{"compound": "(10-11)-oriented Sn6AuPd8 surface", "space_group": "#148", "system": "thickness t = 12.4 Å", "method": "HSE", "remark": "doubtful: it includes the strain energy of another functional's geometry", "surface energy [J/m²]": 1.08}
{"compound": "(110)-oriented Zr2ScMg surface", "space_group": "#99", "system": "thickness t = 8.9 Å", "method": "MVS", "density of states within about 0.2 eV of the Fermi level [states/eV per atom]": 1.288}
{"compound": "Sn2SrSe3", "system": "slab model of the (010) surface, ~11 Å thick, indexed on the ordered crystal's axes", "method": "HSE12", "calculated band gap [eV]": 1.42}
{"compound": "Pt2SeS", "space_group": "P4/mmm", "method": "r²SCAN", "bulk modulus [GPa]": 155}
{"compound": "β-CaB2H8", "space_group": "#84", "system": "yttrium substitutional on calcium, on 1 of 4 sublattice sites", "method": "HLE16", "net spin moment of the cell [μB]": 1.001, "largest spin moment on one atom [μB]": 0.719}
{"compound": "Cu3K2RbAs2", "space_group": "#166", "system": "neutral arsenic vacancy defect, simulation box of 32 atoms", "method": "HSE", "calculated widest gap near the Fermi level [eV]": 1.189, "calculated gap between filled and empty levels [eV]": 0.165, "net spin moment of the cell [μB]": 1, "largest spin moment on one atom [μB]": 0.037}
{"compound": "Pd12Zn3Bi", "space_group": "P4/mmm", "system": "Cu substituting for Zn (site 2 of 2), 1 in 6", "method": "r2SCAN+SOC", "remark": "doubtful: it includes the strain energy of another functional's geometry", "substitution energy [eV]": 1.08}
{"compound": "AlIrV6", "space_group": "#200", "system": "neutral vanadium antisite on the iridium site, 32-atom host supercell, chemical potentials taken from the elemental phases", "method": "r²SCAN", "defect formation energy [eV]": 2.26}